Within LDA, HgCN2 (space group R-3m) (remark: doubtful) is found to have a static dielectric constant ε0 of 17.3.
CaGe4O9 (space group C2) (+1% biaxial strain in the (010) plane, other dimensions held) was studied in PBEsol, where its static dielectric constant ε0 equals 14.2.